Q: What does TM give for SrGeS₃ (Pm3̄m, no. 221)?
A: The formation energy is -0.93 eV per atom.